Task: estimate the B2GP-PLYP-D3(BJ)//ωB97X-D3(BJ) result for the gas-phase dissociative electron attachment e⁻ + Cu(acac)2 → Cu(acac)⁻ + acac (acac: acetylacetonato) (remark: not checked against measurements).
Answer: 0 K thermochemical threshold energy 2.36 eV

Task: estimate the ωB97M-V//ωB97X-D3(BJ) result for the gas-phase ion-pair formation e⁻ + AlMe2(OSiMe3) → AlMe2⁺ + OSiMe3⁻ + e⁻ (remark: not checked against measurements).
Answer: 0 K thermochemical threshold energy 9.03 eV

Task: estimate the CCSD(T)//ωB97X-D3(BJ) result for the gas-phase dissociative electron attachment e⁻ + PbOF2 → PbOF + F⁻ (remark: not checked against measurements).
Answer: 0 K thermochemical threshold energy -0.96 eV

Q: What does ωB97M-V//ωB97X-D3(BJ) give for the gas-phase dissociative electron attachment e⁻ + Mg(NMe2)(OH) → Mg(NMe2) + OH⁻ (remark: not checked against measurements)?
A: The 0 K thermochemical threshold energy is 3.01 eV.

Q: What does PBE0-D3(BJ)//ωB97X-D3(BJ) give for the gas-phase dissociative ionization e⁻ + AlH2 → AlH + H⁺ + 2 e⁻ (remark: not checked against measurements)?
A: The 0 K thermochemical threshold energy is 15.74 eV.

Task: estimate the PBE0-D3(BJ)//ωB97X-D3(BJ) result for the reaction RuBr(CO)₄(g) + e⁻ → Ru(CO)₄⁺(g) + Br(g) + 2e⁻ (remark: not checked against measurements).
Answer: 0 K thermochemical threshold energy 9.90 eV

Task: estimate the r2SCAN-D4//ωB97X-D3(BJ) result for the electron-impact fragmentation of Ga(NH₂)₃ gas into the positive ion Ga(NH₂)₂⁺ and the negative ion NH₂⁻ (remark: not checked against measurements).
Answer: 0 K thermochemical threshold energy 9.77 eV

Task: estimate the ωB97M-V//ωB97X-D3(BJ) result for the gas-phase ion-pair formation e⁻ + CH → C⁺ + H⁻ + e⁻ (remark: not checked against measurements).
Answer: 0 K thermochemical threshold energy 14.00 eV